Simulation summary

| Formula | Symmetry | Functional | Result |
|---|---|---|---|
| Zn₅Cu₅Ca₂ | #47 | DFT-r2SCAN | spectral width of the hyperbolic regime 0.00 eV; interband ε2 averaged over 800–2500 nm 32 |
| GaRu₂Sc | #123 | DFT-r2SCAN | shortest Ru–Ga bond length 2.62 Å; shortest Sc–Ru bond length 2.76 Å |
| Cm2Sb | I4/mmm | r2SCAN+rVV10 | ΔEf -0.9 eV per atom |
| IrSrGe₂Si | #107 | DFT-r2SCAN | lightness (L*) 79; a* (CIELAB colour) 4; b* coordinate in CIELAB colour space 13; chroma C* 14 |
| V₂OF₅ | #5 | r2SCAN+U | hole eff. mass (9° from [101]) 8.1 mₑ; mh* along b 8.7 mₑ; hole eff. mass (6° from [10−1]) 34 mₑ |
| ordered Rb₀.₅Li₀.₅USe₂ | #63 | r2SCAN+rVV10 | U local moment 2.63 μ_B |
| Sc₅CBi₂Sb | #123 | DFT-r2SCAN | mean atoms-in-molecules (AIM) basin volume for Sc 12.3 Å³; mean atoms-in-molecules (AIM) basin volume for C 16.7 Å³; mean atoms-in-molecules (AIM) basin volume for Bi 40.9 Å³; mean atoms-in-molecules (AIM) basin volume for Sb 45.2 Å³ |
| Mo₃WVNb | #11 | DFT-r2SCAN | ΔEf -0.1 eV per atom |